Calculated properties

GGA-PBE predicts that ordered In0.5Ga0.5P0.5As0.5 in #25 (biaxially strained by +0.5% in the (100) plane) has an E_strain of 0.447 meV atom⁻¹ and an average in-plane stress (σxx + σyy)/2 (tensile > 0) of 0.597 GPa.

PET-OMat-S (machine-learned potential) gives bcc Mo (biaxially strained by +0.75% in the (001) plane) an E_strain of 2.618 meV atom⁻¹ and an average in-plane stress (σxx + σyy)/2 (tensile > 0) of 3.504 GPa.